Simulation summary

We ran ωB97M-V//ωB97X-D3(BJ) on the dissociation of gaseous GeOCl₂⁺ into GeCl₂ and O⁺ (remark: not checked against measurements) and found that its dissociation energy D_0 is 6.64 eV. When the gas-phase dissociation Ge(tBu)Cl3⁻ → GeCl3⁻ + tBu is calculated with ωB97M-V//ωB97X-D3(BJ) (remark: not checked against measurements), the dissociation energy D_0 is 0.46 eV. We ran ωB97M-V//ωB97X-D3(BJ) on gas-phase elimination of atomic bromine from HfClBr₂⁺ yielding HfClBr⁺ (remark: not checked against measurements) and found that its dissociation energy D_0 is 4.22 eV. We ran ωB97M-V//ωB97X-D3(BJ) on the gas-phase dissociation AlMe(NMe2)⁻ → AlMe + NMe2⁻ (remark: not checked against measurements) and found that its dissociation energy D_0 is 2.82 eV.